At the r2SCAN level, InTaNi₂ intermetallic (#123) shows a C13 of 112.6 GPa, a C33 of 229.5 GPa, a C44 of 46.34 GPa, a Poisson's ratio from the Hill-averaged bulk and shear moduli of 0.346, a longitudinal acoustic velocity (polycrystalline average) of 4.463 km/s and a polycrystalline shear wave velocity of 2.167 km/s. At the r2SCAN+D3(BJ) level, Al6Te2Se3S (P3m1) shows a C13 of 8.82 GPa, a C33 of 31.10 GPa, a C44 of 8.30 GPa and a Poisson's ratio from the Hill-averaged bulk and shear moduli of 0.243. According to AM05, potassium cadmium tin bromide (K₂CdSnBr₆) (#146) has a C13 of 16.85 GPa, a C33 of 22.88 GPa, a C44 of 7.36 GPa, a Poisson's ratio from the Hill-averaged bulk and shear moduli of 0.362, a longitudinal acoustic velocity (polycrystalline average) of 2.840 km/s and a polycrystalline shear wave velocity of 1.320 km/s. According to rev-vdW-DF2, SiBr3 (R-3) has a C13 of 2.25 GPa, a C33 of 20.09 GPa, a C44 of 2.71 GPa and a Poisson's ratio from the Hill-averaged bulk and shear moduli of 0.254. According to PBEsol, CaSiN₂ (#122) has a C13 of 109.8 GPa, a C33 of 133.4 GPa, a C44 of 111.1 GPa, a Poisson's ratio from the Hill-averaged bulk and shear moduli of 0.269, a longitudinal acoustic velocity (polycrystalline average) of 8.587 km/s and a polycrystalline shear wave velocity of 4.829 km/s. According to PBEsol, GaAl₆BN₈ (#156) has a C13 of 108.6 GPa, a C33 of 417.7 GPa, a C44 of 102.1 GPa, a Poisson's ratio from the Hill-averaged bulk and shear moduli of 0.308, an empirically predicted hardness HV of 13.82 GPa and a longitudinal acoustic velocity (polycrystalline average) of 9.495 km/s. According to PBEsol, lithium silver carbide (LiAgC₂) (#187) has a C13 of 3.09 GPa, a C33 of 450.4 GPa, a C44 of 2.86 GPa and a Poisson's ratio from the Hill-averaged bulk and shear moduli of 0.306. According to PBEsol, TaAu intermetallic (#123) has a C13 of 181.7 GPa, a C33 of 315.4 GPa, a C44 of 131.6 GPa, a Poisson's ratio from the Hill-averaged bulk and shear moduli of 0.331, a longitudinal acoustic velocity (polycrystalline average) of 4.221 km/s and a polycrystalline shear wave velocity of 2.123 km/s. At the r2SCAN level, Sc₂SbBi (#166) shows a C13 of 48.64 GPa, a C33 of 103.5 GPa, a C44 of 51.01 GPa, a Poisson's ratio from the Hill-averaged bulk and shear moduli of 0.258, a longitudinal acoustic velocity (polycrystalline average) of 4.218 km/s and a polycrystalline shear wave velocity of 2.407 km/s. According to PBEsol, zinc selenide (ZnSe) (#194) has a C13 of 58.17 GPa, a C33 of 141.9 GPa, a C44 of 3.42 GPa and a Poisson's ratio from the Hill-averaged bulk and shear moduli of 0.432. Experimentally, ZnSe (sphalerite, F-43m) has a Poisson's ratio of 0.28 (CVD material). According to PBEsol, ZnCdSi₂As₄ (#82) has a C13 of 55.26 GPa, a C33 of 99.62 GPa, a C44 of 49.95 GPa, a Poisson's ratio from the Hill-averaged bulk and shear moduli of 0.275, a longitudinal acoustic velocity (polycrystalline average) of 4.963 km/s and a polycrystalline shear wave velocity of 2.764 km/s. At the r2SCAN level, indium oxide (InO) (#92) shows a C13 of 57.59 GPa, a C33 of 135.1 GPa, a C44 of 22.35 GPa and a Poisson's ratio from the Hill-averaged bulk and shear moduli of 0.368.